First-principles data

Zr4Rh5Ir (C2/m), 193Ir Mössbauer spectrum; DFT-r2SCAN; isomer shift against Ir metal (Ir): 1.27 mm/s
CoGaAlS4 (P4122); DFT-r2SCAN; electrons per atom (filled shells, S 3p): 4.7; band centre from the valence band top (filled shells, S 3p): -3.27 eV
cubic AuBa2P (Fm-3m, cubic); r2SCAN+rVV10 shifted to the HSE06 gap; refractive index at long wavelengths: 3.82; electronic permittivity: 14.6; refractive index at 589 nm: 3.25; onset of direct absorption at 1 per μm: 1.30 eV; calculated onset above band gap: 0.27 eV; onset of direct absorption at 10 per μm: 1.36 eV
C5H7N9 (Pc); r2SCAN+rVV10; bulk modulus: 18 GPa
MgCoNiSn (F-43m); r2SCAN + spin-orbit coupling; spin magnetisation: 0.29 T
tetragonal AgPd9Ti2 (P4/mmm, tetragonal); DFT-r2SCAN; interband ε2 (3 eV): 21; interband ε2 (5 eV): 6.0
tetragonal AuCo2Ti3 (P4/mmm, tetragonal); DFT-r2SCAN; bulk modulus: 155 GPa
hexagonal SnV4C2S (P-6m2, hexagonal); DFT-r2SCAN; log moment slope with log volume: 6.83; hydrostatic bulk modulus: 163 GPa
tetragonal Ga3Pt4CaSr2 (P-4m2, tetragonal); DFT-r2SCAN; interband ε2 (3 eV): 9.6; interband ε2 (5 eV): 5.3
tetragonal HgNa4Br4 (I4/m, tetragonal); r2SCAN + spin-orbit coupling; valence spin splitting: 0.00 meV; valence spin splitting coefficient α: 0.00 eV Å; conduction spin splitting: 0.00 meV; conduction spin splitting coefficient α: 0.00 eV Å
tetragonal ZrSrBaO4 (I4mm, tetragonal); DFT-r2SCAN; electron density of states mass: 1.4 m_e; effective density of conduction states at 300 K: 4.1e+19 per cm³; distance to the next conduction band: 0.60 eV; hole mass: 2.7 m_e; hole density of states mass: 6.9 m_e; effective density of valence states at 300 K: 4.5e+20 per cm³
monoclinic Ga5Au2Ti4 (P2/m, monoclinic); DFT-r2SCAN; electrons per atom (filled shells, Ga 4p): 2.3; band centre from the Fermi level (filled shells, Ga 4p): -3.45 eV
tetragonal C4H6AgN3 (I-42d, tetragonal); r2SCAN+rVV10; density: 2.50 g/cm³
orthorhombic Ga9Zn2Ca3 (Immm, orthorhombic); DFT-r2SCAN; absorption of a small sphere in water (400 to 700 nm): 10 μm²/μm³; absorption of a small sphere in water (700 to 1350 nm): 4.8 μm²/μm³
Ca8NiAg2 (C2/m); DFT-r2SCAN; absorption of a small sphere in water (400 to 700 nm): 58 μm²/μm³; absorption of a small sphere in water (700 to 1350 nm): 6.1 μm²/μm³
tetragonal InAuYCa (P4mm, tetragonal); DFT-r2SCAN; volume: 25 Å³ per atom